Simulation summary

compound, symmetry, system, functional, remark, result
(0 0 1)-oriented rock-salt NdP surface, -, 8.7 Å thick film, PBEsol+D3, -, calculated band gap 0.0 eV
Au3In3BiSb2, P3m1, -, DFT (PBEsol), doubtful, density of states within about 0.4 eV of the Fermi energy 0.431 states/eV per atom
HgBa2AsSb, P2_1/m, -, PET-OMat-S (machine-learned potential), -, Hill shear modulus 12.85 GPa; Young's modulus (Voigt–Reuss–Hill average) 32.93 GPa; ν (Hill average) 0.282; isotropic aggregate V_P 2.680 km/s; v_t (polycrystal) 1.478 km/s; elastic Debye temperature θ_D 145.9 K
ZrGe2O6, C2/c, "Sc at the Zr position (ScZr), 1 in every 4 substituted", rev-vdW-DF2, -, net magnetic moment of the simulation cell (spin only) 1 μ_B; largest local magnetic moment (spin contribution) 0.200 μ_B
ZrSc3O6, P2_1/m, "N at the O position (NO) (site 2 of 6), 1 in every 24 substituted", r2SCAN meta-GGA, -, density of states within about 0.4 eV of the Fermi energy 0.071 states/eV per atom
Ca2Pd3Ga, R-3m, -, r2SCAN meta-GGA, -, density of states within about 0.4 eV of the Fermi energy 0.370 states/eV per atom
Ba2GaSnAs, P21/m, "(010) surface, 6.9 Å film", HSE12, -, IP 3.6 eV
CdSnAt4, P21/m, -, r2SCAN meta-GGA, doubtful: it includes the strain energy of another functional's geometry, alloy formation enthalpy from the R-3m parent compounds CdAt2 and SnAt2 9.450 meV/atom
CrPt5, Amm2, "Ni substituting for Cr, 1 in 6", DFT (PBEsol), -, "lattice parameter a 4.540 angstrom; lattice constant b 8.186 angstrom; cell parameter along the c axis 4.724 angstrom; doped-site bond distance d_avg, averaged over the 12 nearest neighbours 2.745 angstrom; ΔV/V (per-atom volumes) -0.293 %"
Cu8O7, I-4m2, "neutral Cu vacancy (VCu) (3-fold site), 30-site supercell", DFT (PBEsol), doubtful: it relaxed to a cell whose proportions differ from the given one's by over 8%, density of states within about 0.4 eV of the Fermi energy 0.584 states/eV per atom; DOS spin polarization near E_F -0.24 %; net magnetic moment of the simulation cell (spin only) 0.302 μ_B; largest local magnetic moment (spin contribution) 0.096 μ_B
Sc9Al3O2, P-3m1, -, DFT (PBEsol), -, lattice parameter a 6.166 angstrom; cell parameter along the c axis 7.558 angstrom
B11 AuTi, -, "Bi at the Au position (BiAu), 1 in every 16 substituted", HSE06 hybrid DFT, -, substitutional energy 1.2 eV